First-principles data

According to r2SCAN+rVV10, the reaction O-H* + AlH3(NMe3) → O-AlH2(NMe3)* + H2 (first ligand exchange) on α-cristobalite SiO2(101) with 4.9 single silanols per nm² (1.63 nm² cell) has a ΔE_ZPE for the forward barrier from the adsorbed state of 0.01 eV, a zero-point energy correction to the transition-state energy relative to the separated reactants of 0.06 eV, a zero-point energy correction to the adsorption energy before reaction of 0.05 eV and a ZPE correction to the reaction energy from separated reactants to separated products of -0.12 eV.